chlorinated rutile TiO2(110) (2.6 terminal Cl/nm², 2.6 bridging Cl/nm²), etch step *TiCl + *O + HF(g) + H2O(g) → *TiCl-F + *O-H + H2O(g) (HF splitting its H-F bond over TiCl and O, with H2O as the proton's relay), 1.15 nm² surface cell | r²SCAN+rVV10 (remark: includes the strain of a crowded layer; sensitive to the slab's thickness) | zero-point contribution to E_coads of both molecules before reaction: 0.18 eV
(100)-oriented Si0.5Ge0.5 with every surface dimer passivated as Si–OH and Ge–H, on alternate sides of the dimer row, etch step (*GeH)(*Si)2Si(OH) + HF(g) + H2O(g) → (*GeH)(*Si)SiF(OH) + *SiH + H2O(g) (HF breaking the Si-Si back bond, with H2O as the proton's relay), 1.22 nm² surface cell, reaction at Si breaking its 2.35 Å bond, initial-state bond distances 1.66 Å (O), 2.35 Å (Si), 2.36 Å (Si) and 2.47 Å (Ge) | r²SCAN+rVV10 (remark: one random arrangement of the alloy) | zero-point vibrational energy (ZPVE) correction to the coadsorption energy of the two unreacted molecules: 0.19 eV